Simulation summary

Q: What does RPBE + harmonic transition-state theory on rescaled rev-vdW-DF2 geometries and vibrations give for outward diffusive transport of oxygen at the stepped (10-15)-oriented Ru surface (the most weakly bound atom of an adsorbed layer of 14.8 O atoms/nm² (15 per cell), with the others left on the surface, from its most stable site 2.15 to 4.3 Å deep to that up to 2.15 Å deep) (remark: not checked against measurements)?
A: The log10 k (k in s⁻¹) at 200 °C is -1.5, the log10 k (k in s⁻¹) at 300 °C is 1.1 and the log10 k (k in s⁻¹) at 400 °C is 2.9.